## atomic Co adsorbed on Co/Si-terminated CoSi(100) precovered with 9.4 SiCl per nm², cell cross-section 1.17 nm^2
rev-vdW-DF2 results
closest Co(ads)–Si(surf) contact: 2.21 angstrom
minimum Co-Co bond length between adsorbate and surface: 2.60 angstrom